Calculated properties

Si2CN4 (Aea2), (100) surface, 13.8 Å film; PBE+D3 (remark: doubtful: it includes the strain energy of another functional's geometry); surface energy: 1.31 J/m2
In2NAs (P3m1, no. 156), (11-20) surface, 7.7 Å film; PBEsol; surface energy: 0.29 J/m2
SrSnP (P4/nmm, no. 129), (100) surface, 4.3 Å film; PBEsol; surface energy: 0.73 J/m2
LiF (Fm-3m, no. 225), (110) surface, 9.9 Å film; PBEsol; surface energy: 0.83 J/m2; vs observed: LiF (Fm-3m): surface energy = 0.34 J/m² (experimental)
rock-salt TiC, (110) surface, 9.1 Å film; PBEsol; surface energy: 3.97 J/m2; vs observed: TiC (Fm-3m): mean surface energy = 1.19 J/m² (polycrystal)
CuAl2-type Zr2Rh, (101) surface, 4.2 Å film; r²SCAN+SOC (remark: doubtful: it includes the strain energy of another functional's geometry); surface energy: 1.76 J/m2
Zn4SSeTe2 (Cm, no. 8), (010) surface, 8.3 Å film; SevenNet-l3i5 (machine-learned potential); surface energy: 0.25 J/m2
TiO2 (Pnma), (010) surface, 7.5 Å film; MACE-MPA-0 (machine-learned potential) (remark: doubtful); surface energy: 0.41 J/m2; vs observed: TiO2 (rutile, P42/mnm): mean surface energy = 2.2 J/m² (surface enthalpy)
CoNiGeSi (Pmm2, no. 25), (110) surface, 4.5 Å film; PBE; surface energy: 1.04 J/m2
BaSrBi (Imm2, no. 44), (010) surface, 5.3 Å film; PBE; surface energy: 0.33 J/m2
MgLa2TiO6 (P2_1/c, no. 14), (010) surface, 11.1 Å film; PBEsol; surface energy: 1.17 J/m2
Pd2As (P-62m, no. 189), (10-10) surface, 17.3 Å film; PBEsol; surface energy: 1.00 J/m2
ZnSiAsBi (R3m, no. 160), (11-20) surface, 8.3 Å film; PET-OMAD-S (machine-learned potential); surface energy: 0.56 J/m2
CoPtNi (P3m1, no. 156), (11-20) surface, 6.5 Å film; CHGNet 0.3.0 (machine-learned potential); surface energy: 1.47 J/m2
RuIr2 (P-3m1), (0001) surface, 20.1 Å film; PBEsol (remark: doubtful: it includes the strain energy of another functional's geometry); surface energy: 2.45 J/m2
AgCu2Cl3 (I-4m2, no. 119), (100) surface, 7.5 Å film; PBEsol; surface energy: 0.03 J/m2